Crystal & Symmetry & Case & Theory & Result \\
\hline
ScCu4P2 & P4_2/mnm & Sc_Cu (q = 0) center, 28-atom cell & r2SCAN & density of states within about 0.4 eV of the Fermi level 0.263 states/eV per atom \\
ordered In1.5Al0.5NP & Pmm2 & P_Al (q = 0) center, 32-atom cell & HSE06 & density of states within about 0.4 eV of the Fermi level 0.024 states/eV per atom \\
Ba3FeN3 & P6_3/m & C_N center, 1 in 12 & r2SCAN & density of states within about 0.4 eV of the Fermi level 0.182 states/eV per atom; spin polarisation near the Fermi level -17.07 %; net spin moment of the cell 0.982 μB; largest spin moment on one atom 1.694 μB \\
HfPdSn & P6_3mc & Sn_Hf (q = 0) center, 36-atom cell & r²SCAN+SOC & density of states within about 0.4 eV of the Fermi level 0.262 states/eV per atom \\
TiMoGe4 & C2/m & V substituting for Ti, 1 in 6 & HSEsol & density of states within about 0.4 eV of the Fermi level 0.261 states/eV per atom \\
SrMg2InGe & I4mm & neutral Sr vacancy, 25-atom cell & r²SCAN+rVV10 & density of states within about 0.4 eV of the Fermi level 0.252 states/eV per atom \\
Mg9Si5 & P63/m & Ca substituting for Mg (4-fold site), 1 in 18 & HSE06 & density of states within about 0.4 eV of the Fermi level 0.043 states/eV per atom \\
V4AuAlC2 & P-6m2 & Au_Al (q = 0) center, 32-atom cell & r2SCAN & density of states within about 0.4 eV of the Fermi level 0.555 states/eV per atom \\
MnFe6Pt2Ni & P4mm & - & r2SCAN & density of states within about 0.4 eV of the Fermi level 0.687 states/eV per atom; spin polarisation near the Fermi level -11.67 %; largest spin moment on one atom 3.158 μB \\
Hf4Ir3Cu & I4/mmm & Ag_Ir center (8-fold site), 1 in 12 & SOGGA & density of states within about 0.4 eV of the Fermi level 0.631 states/eV per atom \\
HfTa2Pt2S10 & P-1 & Pt_i (q = 0) center, 30-atom cell & rVV10 & density of states within about 0.4 eV of the Fermi level 0.329 states/eV per atom \\
ordered TiTa0.75Nb0.25C2 & P-1 & Ti_Ta (q = 0) center (site 1 of 2), 32-atom cell & PBEsol & density of states within about 0.4 eV of the Fermi level 0.290 states/eV per atom \\